DFT results

According to PBEsol+SOC, the (0001) surface of TaNb2Co9 in R-3m (6.2 Å film) has a density of states within about 0.2 eV of the Fermi energy of 1.085 states/eV per atom, a largest atomic spin magnetic moment of 0.962 Bohr magnetons and a magnitude of the largest atomic orbital magnetic moment of 0.044 Bohr magnetons.
At the r2SCAN level, LaWN2 in C2/m shows an incompressibility of 199 GPa.
At the vdW-DF level, the (11-20) surface of Sr2P in R-3m (6.7 Å film) (remark: doubtful: it includes the strain energy of another functional's geometry) shows a surface energy of 0.7 J/m^2.
According to r2SCAN, the (100) surface of Nb2In5 in P4/mbm (10.0 Å film) has a vacuum work function of 4.2 eV.